## TiSi2 in Fddd, random substitution of silicon by titanium, concentration 4% on the silicon sublattice, 2.9 per 100 sites overall
r2SCAN on PBEsol geometries results
density of states at the Fermi level: 0.42 states/(eV atom)

## Mo in Im-3m, suspended (111)-oriented film, 0.73 nm in thickness,, thickness: 8 atomic layers, adsorbate: H (ordered, top side only), coverage: 5.8 atoms/nm²
DFT (r2SCAN) results
density of states at the Fermi energy per conductor atom: 0.751 states/(eV atom)

## Al3Sc in Pm-3m, suspended (100)-oriented film, 0.61 nm in thickness,, 3 atomic layers thick, Al-terminated top and bottom, top side covered with 6 ordered O adatoms per nm²
RPBE on rescaled r2SCAN geometries results
density of states at the Fermi energy per conductor atom: 0.482 states/(eV atom)

## MoP in P-6m2, free-standing [0001] NW (diameter 1.18 nm), Mo12P12 per period, 24 atoms in total
PBEsol on rescaled r2SCAN geometries results
density of states at the Fermi level: 0.701 states/(eV atom)

## Ta2N in P-3m1, random substitution of nitrogen by hydrogen, concentration 9% on the nitrogen sublattice, 3.0 per 100 sites overall
r2SCAN on PBEsol geometries results
density of states at the Fermi level: 0.40 states/(eV atom)

## Ta2Si in I4/mcm, randomly located tantalum vacancy defects (V_Ta), concentration 9% on the tantalum sublattice, 6.2 per 100 sites overall
DFT-PBEsol results
density of states at the Fermi level: 0.59 states/(eV atom)

## MoSi2 in I4/mmm, free-standing 0.47 nm diameter [110] nanowire, 6 atoms per repeat, as Mo2Si4
DFT (r2SCAN) results
remark: partly reconstructed from the ideal cut; magnetic here, unlike the bulk, perhaps spuriously; functionals differ widely on its moments; its moments gain little, and may vanish with more k-points
density of states at the Fermi level: 0.421 states/(eV atom)

## Pt in Fm-3m, free-standing [110] NW (diameter 0.64 nm), 6 atoms/cell
r2SCAN on rescaled PBEsol geometries results
density of states at the Fermi level: 1.25 states/(eV atom)

## RhAl in Pm-3m, random substitution of rhodium by ruthenium, concentration 24% on the rhodium sublattice, 11.8 per 100 sites overall
LDA on PBEsol geometries results
density of states at the Fermi level: 0.17 states/(eV atom)

## CuAl in C2/m, anti-site disordering, long-range order parameter S = 0.76, with 1 fully ordered and 0 fully disordered
DFT-PBEsol results
density of states at the Fermi level: 0.22 states/(eV atom)
per-atom energy increase over the pristine crystal: 0.073 eV per atom

## Ir in Fm-3m, suspended (100)-oriented film, 3.08 nm in thickness,, 16 ML thick
PBEsol + non-self-consistent spin-orbit coupling on rescaled r2SCAN geometries results
density of states at the Fermi level: 0.980 states/(eV atom)

## NiAl in Pm-3m, randomly distributed O interstitials, defect-to-lattice-site ratio 11.8:100
r2SCAN on PBEsol geometries results
density of states at the Fermi level: 0.35 states/(eV atom)

## Cu in Fm-3m, free-standing 0.41 nm thick (111) film, 2 atomic layers
RPBE on rescaled r2SCAN geometries results
density of states at the Fermi level: 0.337 states/(eV atom)

## CoAl in Pm-3m, suspended (100)-oriented film, 1.27 nm in thickness,, 9 atomic planes, top and bottom surfaces terminated by aluminum
DFT-PBEsol results
density of states at the Fermi level: 0.494 states/(eV atom)

## Ni2Al3 in P-3m1, random substitution of aluminum by nickel, concentration 20% on the aluminum sublattice, 12.0 per 100 sites overall
r2SCAN on PBEsol geometries results
density of states at the Fermi level: 0.52 states/(eV atom)

## TaC in Fm-3m, randomly placed C vacancies, 5.8 per 100 lattice sites, or 12% of the C sites
r2SCAN on PBEsol geometries results
density of states at the Fermi level: 0.30 states/(eV atom)

## Pd2Si in P-62m, randomly located palladium vacancy defects (V_Pd), concentration 18% on the palladium sublattice, 12.2 per 100 sites overall
DFT-PBEsol results
remark: a cell changed shape, which a film might not allow
density of states at the Fermi level: 0.24 states/(eV atom)

## OsAl in Pm-3m, antisite disorder, long-range order parameter 0.75, where 1 is ordered and 0 random
r2SCAN on PBEsol geometries results
remark: run without spin, though such a defect may be magnetic
density of states at the Fermi level: 0.52 states/(eV atom)
per-atom energy increase over the pristine crystal: 0.115 eV per atom

## Ti in P63/mmc, random substitution of titanium by phosphorus, defect-to-lattice-site ratio 12.0:100
LDA on PBEsol geometries results
remark: the lattice partly rebuilt itself on relaxing; a cell changed shape, which a film might not allow
density of states at the Fermi level: 1.2 states/(eV atom)

## TiC in Fm-3m, randomly located titanium vacancy defects (V_Ti), concentration 6% on the titanium sublattice, 2.9 per 100 sites overall
r2SCAN on PBEsol geometries results
density of states at the Fermi level: 0.25 states/(eV atom)

## PtSi in Pnma, suspended (001)-oriented film, 1.19 nm in thickness,, 16 atomic layers, Si termination top and bottom, bulk-truncated d_12(Si–Pt) = 0.66 Å
PBEsol on rescaled r2SCAN geometries results
density of states at the Fermi level: 0.230 states/(eV atom)

## Ti3Al in P63/mmc, randomly located titanium vacancy defects (V_Ti), concentration 8% on the titanium sublattice, 6.2 per 100 sites overall
r2SCAN on PBEsol geometries results
density of states at the Fermi level: 0.85 states/(eV atom)

## Ni3Si in Pm-3m, random substitution of nickel by silicon, concentration 8% on the nickel sublattice, 5.8 per 100 sites overall
LDA on PBEsol geometries results
density of states at the Fermi level: 0.61 states/(eV atom)

## PtAl in P213, free-standing [100] NW (diameter 0.87 nm), Al10Pt10 per period, 20 atoms in total
RPBE on rescaled r2SCAN geometries results
density of states at the Fermi level: 0.269 states/(eV atom)